DFT results

Compound  Space group  Theory  Atomic volume [Å^3/atom]
Al4Mo  I4/m  PET-MAD-S 1.6 (machine-learned potential)  15
Cs2HfO3  Cmce  MACE-MPA-0 (machine-learned potential)  26